DFT results

When Be at the Pb position (Be_Pb) in lead zirconium oxide (PbZrO₃) in Pbam, No. 55 (lattice site 4g, 4 bonds to O averaging 2.50 Å) is calculated with r2SCAN (remark: this charge state isn't settled), the nearest-neighbour distance dNN of Be (neighbour: O), charge +1 is 1.54 angstrom and the beryllium displacement from the lattice site in the +1 charge state is 1.36 angstrom.
When Be at the Cu position (Be_Cu) in cuprite dicopper oxide is calculated with DD-RSH-CAM (remark: this charge state isn't settled), the nearest-neighbour distance dNN of Be (neighbour: O), charge +1 is 1.46 angstrom, the beryllium displacement from the lattice site in the +1 charge state is 0.12 angstrom, the nearest-neighbour distance dNN of Be (neighbour: O), charge 0 is 1.51 angstrom and the beryllium displacement from the lattice site in the 0 charge state is 0.40 angstrom.
We ran DD-RSH-CAM on Be at the Ta position (Be_Ta) in B-tantalum(V) oxide (remark: this charge state isn't settled) and found that its nearest-neighbour distance dNN of Be (neighbour: O), charge -3 is 1.52 angstrom and its beryllium displacement from the lattice site in the -3 charge state is 0.94 angstrom.